Computed values

Calculations on the reaction Ru(tmm)(CO)3 → C7H5O3Ru* + H* (by C-H scission; Ru(tmm)(CO)3 = tricarbonyl(trimethylenemethane)ruthenium) at a full inhibitor layer of butanal (bound by butanal → C4H7O* + ½ H2; 4.0 per nm²) on clean W(110) surface (in-plane cell area 1.48 nm², pressure of the gas 10 Pa) with transition-state theory on rev-vdW-DF2//r2SCAN+rVV10 (remark: not checked against measurements; an unconfirmed saddle; assumes that the H is carried off; the inhibitors move aside, over an unknown barrier; with estimated vibrations) yield a log10 of the net rate per site in s⁻¹ at 150 °C, ignoring competing reactions of -23.9, a log10 of the net rate per site in s⁻¹ at 250 °C, ignoring competing reactions of -20.0 and a log10 of the net rate per site in s⁻¹ at 350 °C, ignoring competing reactions of -17.3.
With transition-state theory on ωB97M-V//r2SCAN+rVV10, we obtain for the reaction O-[C3H9Si]* + HfCl4 → O-HfCl3* + [C3H9Si]Cl at a full inhibitor layer of (dimethylamino)trimethylsilane (bound by SiMe3(NMe2) + H* → SiC3H9* + C2H7N; 2.7 per nm²), less one molecule per cell, on model native oxide of W: a-WO<sub>3</sub>, 4.1 OH nm⁻² (in-plane cell area 1.46 nm², pressure of the gas 10 Pa) (remark: not checked against measurements; one patch of a glass that a learned potential made; with estimated vibrations) a log10 of the net rate per site in s⁻¹ at 150 °C, ignoring competing reactions of -12.7, a log10 of the net rate per site in s⁻¹ at 250 °C, ignoring competing reactions of -9.6 and a log10 of the net rate per site in s⁻¹ at 350 °C, ignoring competing reactions of -8.1.
With transition-state theory on r2SCAN+rVV10, we obtain for the reaction Hf(NMe2)4 → C8H23HfN4* + H* (by C-H scission; Hf(NMe2)4 = tetrakis(dimethylamido)hafnium) at a full inhibitor layer of ethanol (bound by EtOH → C2H5O* + ½ H2; 5.4 per nm²), less one molecule per cell, on bare Co(0001) (1.47 nm² cell, gas at 10 Pa) (remark: not checked against measurements; assumes that the H is carried off; the reference layer relaxed to a lower form; with estimated vibrations) a log10 of the net rate per site in s⁻¹ at 150 °C, ignoring competing reactions of -13.5, a log10 of the net rate per site in s⁻¹ at 250 °C, ignoring competing reactions of -12.0 and a log10 of the net rate per site in s⁻¹ at 350 °C, ignoring competing reactions of -10.9.
Calculations on the reaction [C6H6N]* + Ru(tmm)(CO)3 → [C6H6N]Ru(tmm)(CO)2* + CO (Ru(tmm)(CO)3 = tricarbonyl(trimethylenemethane)ruthenium) at a full inhibitor layer of aniline (bound by aniline + OH* → C6H6N* + H2O; 3.9 per nm²) on amorphous Ta<sub>2</sub>O<sub>5</sub> film surface with an areal OH density of 4.7/nm² (in-plane cell area 1.27 nm², pressure of the gas 10 Pa) with transition-state theory on r2SCAN+rVV10 (remark: not checked against measurements; one patch of a glass that a learned potential made; the slab has a lower form; with estimated vibrations) yield a log10 of the net rate per site in s⁻¹ at 150 °C, ignoring competing reactions of -24.2, a log10 of the net rate per site in s⁻¹ at 250 °C, ignoring competing reactions of -19.8 and a log10 of the net rate per site in s⁻¹ at 350 °C, ignoring competing reactions of -16.7.
Calculations on the reaction N-H* + MoO2Cl2 → N-MoO2Cl* + HCl at a full inhibitor layer of methanesulfonic acid (bound by MeSO3H + NH2* → CH3SO3* + NH3; 3.4 per nm²), less one molecule per cell, on non-crystalline Si<sub>3</sub>N<sub>4</sub> with 4.3 surface NH<sub>2</sub> and 4.3 surface NH per square nanometer (in-plane cell area 1.16 nm², pressure of the gas 10 Pa) with transition-state theory on r2SCAN+rVV10 (remark: not checked against measurements; its edge-sharing tetrahedra may be unusually reactive; one patch of a glass that a learned potential made; the slab has a lower form; with estimated vibrations) yield a log10 of the net rate per site in s⁻¹ at 250 °C, ignoring competing reactions of -5.7, a log10 of the net rate per site in s⁻¹ at 400 °C, ignoring competing reactions of -4.7 and a log10 of the net rate per site in s⁻¹ at 550 °C, ignoring competing reactions of -4.0.
With transition-state theory on rev-vdW-DF2//r2SCAN+rVV10, we obtain for the reaction [I]* + HfCp(NMe2)3 → NMe2* + [I]Hf(C5H5)(NMe2)2 (HfCp(NMe2)3 = (cyclopentadienyl)tris(dimethylamido)hafnium) at a full inhibitor layer of iodoethane (bound by EtI → C2H5* + I*; 1.7 per nm²), less one molecule per cell, on amorphous HfO2 with 6.7 OH per nm² (1.19 nm² cell, gas at 10 Pa) (remark: not checked against measurements; in the adsorbed product the ligand only bridges to the surface; one patch of a glass that a learned potential made; other bonds change too; with estimated vibrations) a log10 of the net rate per site in s⁻¹ at 150 °C, ignoring competing reactions of -9.6, a log10 of the net rate per site in s⁻¹ at 250 °C, ignoring competing reactions of -8.5 and a log10 of the net rate per site in s⁻¹ at 350 °C, ignoring competing reactions of -7.7.
With transition-state theory on r2SCAN+rVV10, we obtain for the reaction MoO2Cl2 → MoO2Cl* + Cl* at a full inhibitor layer of benzotriazole (bound by benzotriazole → C6H5N3*; 2.0 per nm²), less one molecule per cell, on clean Mo(110) surface (in-plane cell area 1.54 nm², pressure of the gas 10 Pa) (remark: not checked against measurements; an upper limit; with estimated vibrations) a log10 of the net rate per site in s⁻¹ at 250 °C, ignoring competing reactions of 4.2, a log10 of the net rate per site in s⁻¹ at 400 °C, ignoring competing reactions of 4.2 and a log10 of the net rate per site in s⁻¹ at 550 °C, ignoring competing reactions of 4.1.
Calculations on the reaction Ru(tmm)(CO)3 → Ru(tmm)(CO)2* + CO* (Ru(tmm)(CO)3 = tricarbonyl(trimethylenemethane)ruthenium) at a full inhibitor layer of benzotriazole (bound by benzotriazole → C6H5N3*; 1.9 per nm²) on bare Ru(0001) (1.57 nm² cell, gas at 10 Pa) with transition-state theory on rev-vdW-DF2//r2SCAN+rVV10 (remark: not checked against measurements; from a constrained structure, not a true saddle; the inhibitors move aside, over an unknown barrier; with estimated vibrations) yield a log10 of the net rate per site in s⁻¹ at 150 °C, ignoring competing reactions of 4.2, a log10 of the net rate per site in s⁻¹ at 250 °C, ignoring competing reactions of 4.2 and a log10 of the net rate per site in s⁻¹ at 350 °C, ignoring competing reactions of 3.3.
With transition-state theory on HSE06-D3(BJ)//r2SCAN+rVV10, we obtain for the reaction [C6H6N]* + Mo(cht)(CO)3 → [C6H6N]Mo(cht)(CO)2* + CO (Mo(cht)(CO)3 = tricarbonyl(cycloheptatriene)molybdenum) at a full inhibitor layer of aniline (bound by aniline + OH* → C6H6N* + H2O; 4.5 per nm²) on amorphous Al2O3 with 7.2 OH per nm² (1.11 nm² cell, gas at 10 Pa) (remark: not checked against measurements; from a constrained structure, not a true saddle; one patch of a glass that a learned potential made; the final products' energy is unknown; the slab has a lower form; with estimated vibrations) a log10 of the net rate per site in s⁻¹ at 150 °C, ignoring competing reactions of -66.6, a log10 of the net rate per site in s⁻¹ at 250 °C, ignoring competing reactions of -54.3 and a log10 of the net rate per site in s⁻¹ at 350 °C, ignoring competing reactions of -45.9.
With transition-state theory on ωB97M-V//r2SCAN+rVV10, we obtain for the reaction Si-H* + HfCp(NMe2)3 → Si-NMe2* + HfH(C5H5)(NMe2)2 (HfCp(NMe2)3 = (cyclopentadienyl)tris(dimethylamido)hafnium) on Si(100)-(2×1), with one H on each dimer atom (1.18 nm² cell, gas at 10 Pa) (remark: r2SCAN+rVV10 missed its lab check on sticking probabilities; a lower path may exist; with estimated vibrations) a log10 of the net rate per site in s⁻¹ at 150 °C, ignoring competing reactions of -7.7, a log10 of the net rate per site in s⁻¹ at 250 °C, ignoring competing reactions of -6.7, a log10 of the net rate per site in s⁻¹ at 350 °C, ignoring competing reactions of -6.0 and a log10 of the net rate per site in s⁻¹ at 450 °C, ignoring competing reactions of -5.4.
Calculations on the reaction O-H* + Ru(acac)3 → O-Ru(acac)2* + Hacac (Ru(acac)3 = tris(acetylacetonato)ruthenium) at a full inhibitor layer of (dimethylamino)trimethylsilane (bound by SiMe3(NMe2) + H* → SiC3H9* + C2H7N; 2.8 per nm²) on amorphous SiO2 with 4.1 OH per nm² (1.45 nm² cell, gas at 10 Pa) with transition-state theory on optB88-vdW//r2SCAN+rVV10 (remark: not checked against measurements; crowded by its periodic images; from a constrained structure, not a true saddle; one patch of a glass that a learned potential made; the final products' energy is unknown; the slab has a lower form; with estimated vibrations) yield a log10 of the net rate per site in s⁻¹ at 150 °C, ignoring competing reactions of -36.9, a log10 of the net rate per site in s⁻¹ at 250 °C, ignoring competing reactions of -30.8 and a log10 of the net rate per site in s⁻¹ at 350 °C, ignoring competing reactions of -26.6.
Calculations on the reaction O-H* + RuCp2 → O-Ru(C5H5)* + CpH (RuCp2 = bis(cyclopentadienyl)ruthenium) on wz-CoO(0001) with 5.7 bridging OH nm⁻², as a model of the native oxide on cobalt (in-plane cell area 1.40 nm², pressure of the gas 10 Pa) with transition-state theory on HSE06-D3(BJ)//r2SCAN+rVV10 (remark: r2SCAN+rVV10 missed its lab check on sticking probabilities; with estimated vibrations) yield a log10 of the net rate per site in s⁻¹ at 150 °C, ignoring competing reactions of -16.8, a log10 of the net rate per site in s⁻¹ at 250 °C, ignoring competing reactions of -13.5, a log10 of the net rate per site in s⁻¹ at 350 °C, ignoring competing reactions of -11.2 and a log10 of the net rate per site in s⁻¹ at 450 °C, ignoring competing reactions of -9.5.
Calculations on the reaction Ru(EtCp)2 → C14H17Ru* + H* (by C-H scission, on the surface's metal atoms; Ru(EtCp)2 = bis(ethylcyclopentadienyl)ruthenium) at a full inhibitor layer of butylamine (bound by BuNH2 → C4H10N* + ½ H2; 5.6 per nm²) on TiN (100), bare (in-plane cell area 1.78 nm², pressure of the gas 10 Pa) with transition-state theory on r2SCAN+rVV10 (remark: not checked against measurements; a higher saddle may lie on the way; assumes that the H is carried off; from a constrained structure, not a true saddle; its electronic state is in doubt; other bonds change too; with estimated vibrations) yield a log10 of the net rate per site in s⁻¹ at 150 °C, ignoring competing reactions of -27.3, a log10 of the net rate per site in s⁻¹ at 250 °C, ignoring competing reactions of -22.3 and a log10 of the net rate per site in s⁻¹ at 350 °C, ignoring competing reactions of -18.8.
With transition-state theory on optB88-vdW//r2SCAN+rVV10, we obtain for the reaction [C6H4N3]* + HfCp(NMe2)3 → NMe2* + [C6H4N3]Hf(C5H5)(NMe2)2* (HfCp(NMe2)3 = (cyclopentadienyl)tris(dimethylamido)hafnium) at a full inhibitor layer of benzotriazole (bound by benzotriazole → C6H4N3* + ½ H2; 4.7 per nm²) on clean Cu(111) surface (in-plane cell area 1.48 nm², pressure of the gas 10 Pa) (remark: not checked against measurements; a structure isn't fully relaxed; a surface atom is drawn up, over an unknown barrier; from a constrained structure, not a true saddle; the final products' energy is unknown; with estimated vibrations) a log10 of the net rate per site in s⁻¹ at 150 °C, ignoring competing reactions of -75.8, a log10 of the net rate per site in s⁻¹ at 250 °C, ignoring competing reactions of -62.4 and a log10 of the net rate per site in s⁻¹ at 350 °C, ignoring competing reactions of -53.2.
With transition-state theory on r2SCAN+rVV10, we obtain for the reaction [C5H7O2]* + Ru(tmm)(CO)3 → [C5H7O2]Ru(tmm)(CO)2* + CO (Ru(tmm)(CO)3 = tricarbonyl(trimethylenemethane)ruthenium) at a full inhibitor layer of acetylacetone (enol) (bound by Hacac + OH* → C5H7O2* + H2O; 2.8 per nm²), less one molecule per cell, on Cu2O(100) with 5.6 bridging OH per nm² (a model of copper's native oxide) (1.43 nm² cell, gas at 10 Pa) (remark: not checked against measurements; an unconfirmed saddle; the separated products may be too high; with estimated vibrations) a log10 of the net rate per site in s⁻¹ at 150 °C, ignoring competing reactions of -19.8, a log10 of the net rate per site in s⁻¹ at 250 °C, ignoring competing reactions of -16.3 and a log10 of the net rate per site in s⁻¹ at 350 °C, ignoring competing reactions of -13.9.